Computed values

[harmonic transition-state theory on RPBE//rev-vdW-DF2] Ta(NH₂)Cl₂(ads) → TaCl₂(ads) + NH₂(ads) on ε-TaN(101̄1) (N termination): log₁₀ of the forward rate constant kf (s⁻¹) at 200 °C = 6.4, log₁₀ of the forward rate constant kf (s⁻¹) at 300 °C = 7.6, log₁₀ of the forward rate constant kf (s⁻¹) at 400 °C = 8.5, common logarithm of the rate constant of the back reaction in s⁻¹ per site, at 300 °C and unit coverages = 4.5
[harmonic transition-state theory on rev-vdW-DF2] Al–ligand bond scission on Al-terminated Al₃Ti(110) (Al(N(CH₃)₂)F₂* → AlF₂* + N(CH₃)₂*) (remark: this method missed its lab check on barriers): log₁₀ of the forward rate constant kf (s⁻¹) at 200 °C = 3.3, log₁₀ of the forward rate constant kf (s⁻¹) at 300 °C = 5.1, log₁₀ of the forward rate constant kf (s⁻¹) at 400 °C = 6.3, common logarithm of the rate constant of the back reaction in s⁻¹ per site, at 300 °C and unit coverages = 8.0, log10 γ at 300 °C, γ = reaction probability per gas-surface collision = 0.0
[harmonic transition-state theory on optB88-vdW//rev-vdW-DF2] reaction Al(CH3)* → Al* + CH3* on Al-terminated θ-CuAl2(001) (remark: the same calculation in rev-vdW-DF2 missed its lab check on barriers): log₁₀ of the forward rate constant kf (s⁻¹) at 200 °C = 8.6, log₁₀ of the forward rate constant kf (s⁻¹) at 300 °C = 9.1, log₁₀ of the forward rate constant kf (s⁻¹) at 400 °C = 9.5, common logarithm of the rate constant of the back reaction in s⁻¹ per site, at 300 °C and unit coverages = 7.5
[harmonic transition-state theory on RPBE//rev-vdW-DF2] elementary step CC(O)CCO* → 2CCO* on the Mo(321) surface: log₁₀ of the forward rate constant kf (s⁻¹) at 200 °C = 4.5, log₁₀ of the forward rate constant kf (s⁻¹) at 300 °C = 6.2, log₁₀ of the forward rate constant kf (s⁻¹) at 400 °C = 7.4, common logarithm of the rate constant of the back reaction in s⁻¹ per site, at 300 °C and unit coverages = 0.2